DFT results

Q: What does r²SCAN give for the strontium niobium oxide Sr₅Nb₄O₁₅ (space group P-3c1)?
A: The ρ is 5.45 g/cm^3, the energy relative to competing phases is -20 meV/atom and the cohesive energy is 6.44 eV atom⁻¹.
Measurements on Sr5Nb4O15 (phase not stated) find a density of 5.49 g/cm³ (from XRD lattice parameters).

Task: estimate the r2SCAN+rVV10 result for the rubidium calcium bromide Rb₃Ca₂Br₇ (space group I4/mmm).
Answer: ρ 3.36 g/cm^3, energy relative to competing phases 35 meV/atom and cohesive energy 3.59 eV atom⁻¹

Q: What does r²SCAN give for Hf₄Y₃KSb₂Te₂O₂₄ (space group P-3)?
A: The ρ is 6.29 g/cm^3, the energy relative to competing phases is 71 meV/atom and the cohesive energy is 5.94 eV atom⁻¹.

Task: estimate the r2SCAN+rVV10 result for PaO(CO₃)(OH) (space group P2₁).
Answer: ρ 6.58 g/cm^3, energy relative to competing phases 87 meV/atom and cohesive energy 6.23 eV atom⁻¹

Q: What does GGA-PBEsol give for Y16Zr21N40 (space group R-3m)?
A: The ρ is 6.39 g/cm^3, the energy relative to competing phases is 38 meV/atom and the D(EF) is 0.16 per eV per atom.

Task: estimate the r2SCAN+rVV10 result for Ac2TeSe (space group R-3m).
Answer: ρ 8.04 g/cm^3, energy relative to competing phases -2 meV/atom, cohesive energy 5.19 eV atom⁻¹ and D(EF) 0.39 per eV per atom

Task: estimate the r²SCAN result for the W-Re-Rh compound W₂ReRh₃ (space group P2/m).
Answer: ρ 16.56 g/cm^3, energy relative to competing phases 55 meV/atom, cohesive energy 6.79 eV atom⁻¹ and D(EF) 0.62 per eV per atom

Task: estimate the r2SCAN+rVV10 result for OsC₂O₂I₂ (space group P-1).
Answer: ρ 4.96 g/cm^3 and cohesive energy 5.21 eV atom⁻¹

Q: What does r2SCAN+rVV10 give for ScSbS₃ (space group R-3)?
A: The ρ is 3.74 g/cm^3, the energy relative to competing phases is 94 meV/atom and the cohesive energy is 4.40 eV atom⁻¹.

Task: estimate the r²SCAN result for the zirconium tantalum carbide Zr₂TaC₃ (space group Immm).
Answer: ρ 8.97 g/cm^3, energy relative to competing phases 10 meV/atom, cohesive energy 7.96 eV atom⁻¹ and D(EF) 0.22 per eV per atom

Task: estimate the r2SCAN+rVV10 result for Cs₂PbC₁₄Bi₆ (space group P1).
Answer: ρ 5.93 g/cm^3, cohesive energy 5.60 eV atom⁻¹ and D(EF) 0.16 per eV per atom

Task: estimate the r²SCAN result for ScHf8TiN12 (space group C2/m).
Answer: ρ 10.46 g/cm^3, energy relative to competing phases 36 meV/atom, cohesive energy 7.22 eV atom⁻¹ and D(EF) 0.20 per eV per atom

Q: What does r²SCAN give for copper?
A: The ρ is 9.23 g/cm^3, the energy relative to competing phases is 0 meV/atom, the cohesive energy is 3.89 eV atom⁻¹ and the D(EF) is 0.28 per eV per atom.
As measured, Cu (Fm-3m) has a density of 8.9 g/cm³ (300 K) and a cohesive energy of 339 kJ/mol, or 3.51 eV per atom (heat of atomization).

Q: What does r2SCAN+rVV10 give for Th₃C₄As (space group I-42m)?
A: The ρ is 8.88 g/cm^3, the energy relative to competing phases is 148 meV/atom, the cohesive energy is 7.20 eV atom⁻¹ and the D(EF) is 0.61 per eV per atom.

Task: estimate the r²SCAN result for Zn6Al10B (space group P-3m1).
Answer: ρ 4.44 g/cm^3, energy relative to competing phases 23 meV/atom, cohesive energy 2.98 eV atom⁻¹ and D(EF) 0.29 per eV per atom

Q: What does r²SCAN give for the copper hafnium sulfide CuHf₄S₈ (space group Pmma)?
A: The ρ is 6.23 g/cm^3, the energy relative to competing phases is 15 meV/atom, the cohesive energy is 5.73 eV atom⁻¹ and the D(EF) is 0.25 per eV per atom.